{"formula": "model SiOCH: methylated a-SiO₂, 2.8 Si-CH₃ nm⁻², 1.4 OH nm⁻²", "case": "hexamethyldisilazane adsorbed, 1.45 nm² cell, gas at 10 Pa", "xc": "transition-state theory on HSE06-D3(BJ)//r²SCAN+rVV10", "remark": "not checked against measurements; one patch of a glass that a learned potential made; the slab may have a lower form", "log10 of the equilibrium fractional coverage by the intact molecule, ignoring reactions (250 °C)": -4.5}